Simulation summary

- amorphous InGaZnO4, O atom (of a hydroxyl; neighbours Ga at 2.01 Å (which has 5 O), Zn at 2.01 Å (4 O), Zn at 2.10 Å (5 O); H at 0.971 Å; 0.97 Å from the defect) at interstitial H (charge +1; as a hydroxyl; nearest metals Ga at 2.4 Å, Zn at 2.4 Å, Zn at 2.5 Å, Zn at 2.8 Å and Ga at 2.9 Å): LAK with a full core hole on r2SCAN geometries (remark: such values missed their lab check; a learned potential made the glass) O K-edge XAS onset shift vs. the same atom in the defect-free structure 1.74 eV, centre-of-gravity shift of the O K-edge absorption spectrum with respect to the same atom in the defect-free cell 0.84 eV